compound; system; functional; remark; energy or enthalpy relative to AbbA BccB stacking [meV per unit cell]
parallel-stacked bilayer GaS halfway between the AbbA BccB and AbbA CaaC stackings; under a vertical pressure of 4 GPa, sites lettered from the bottom, anions in capitals; HSE06-D3(BJ) on r²SCAN+rVV10 geometries; "not checked against measurements; sensitive to the layer spacing, which this method didn't relax"; 47.93
parallel-stacked bilayer GaSe halfway between the AbbA BccB and AbbA CaaC stackings; under a vertical pressure of 4 GPa, sites lettered from the bottom, anions in capitals; HSE06-D3(BJ) on r²SCAN+rVV10 geometries; "not checked against measurements; sensitive to the layer spacing, which this method didn't relax"; 55.72